MnCo2Al5 (#139) by MACE-MPA-0 (machine-learned potential) => heat of formation -0.4 eV/atom
Fe3CoPt2Ni2 (#47) by DFT-r2SCAN (remark: doubtful: it includes the strain energy of another functional's geometry) => heat of formation -0.2 eV/atom
TaNiGa (#189) by DFT-r2SCAN => heat of formation -0.4 eV/atom
PdPtNi2Ge2 (#99) by SevenNet-0 (machine-learned potential) => heat of formation -0.4 eV/atom
K4Zn4As2BiSb (#107) by DFT-HSE06 => heat of formation -0.4 eV/atom
V3Mo3RhGa (#146) by DFT-PBEsol => heat of formation -0.2 eV/atom
CrMo2O8 (#164) by r²SCAN+rVV10 => heat of formation -2.0 eV/atom
Nb2IrAl3 (P63/mmc) by SevenNet-l3i5 (machine-learned potential) => heat of formation -0.6 eV/atom
ordered NbGa0.5Al1.5 (#166) by DFT-PBEsol => heat of formation -0.3 eV/atom
Ce2CoNiN (P4/mmm) by WC => heat of formation -0.6 eV/atom
C6H28N6S6Pb2 (#2) by DFT-r2SCAN (remark: doubtful: the cell isn't fully relaxed) => heat of formation -0.2 eV/atom
Ni2AgCuIn2 (#156) by DFT-PBEsol => heat of formation 0.0 eV/atom
Cu2GeSeS2 (#9) by AM05 (remark: doubtful: it includes the strain energy of another functional's geometry) => heat of formation -0.3 eV/atom
RuTi2NbN4 (#160) by TPSS (remark: doubtful: it includes the strain energy of another functional's geometry) => heat of formation -1.0 eV/atom
Cu6AuSn (#187) by GAM => heat of formation -0.1 eV/atom
Mg5Y (#191) by MACE-MPA-0 (machine-learned potential) => heat of formation 0.0 eV/atom